Simulation summary

## UCuP2 (space group No. 139)
r2SCAN results
size of the spin moment per uranium atom with spin-orbit interaction included: 1.89 Bohr magnetons
net spin magnetisation including spin-orbit coupling: 2.12 μB per formula unit

## Ge13Si18P (space group No. 6)
r2SCAN results
electric field gradient (EFG) Vzz at phosphorus nuclei: 1.68 ×10²¹ V/m²
asymmetry parameter η of the P EFG tensor: 0.82

## Sr2Zn2Ga (space group No. 12)
r2SCAN results
⟨q_Bader⟩(Sr): 1.28 e
⟨q_Bader⟩(Zn): -0.83 e
⟨q_Bader⟩(Ga): -0.91 e

## Rh2TaIn (space group Pmmm)
r2SCAN results
electric field gradient (EFG) Vzz at indium nuclei: -7.05 ×10²¹ V/m²
asymmetry parameter η of the In EFG tensor: 0.72
magnitude of e²qQ/h at the In site: 132 MHz
frequency of the uppermost In NQR line: 21.0 MHz